First-principles data

MnNiCl$_{6}$ (manganese nickel chloride) (P$\bar{3}$1m) by mTASK → maximum site-projected spin moment 3.458 μ_B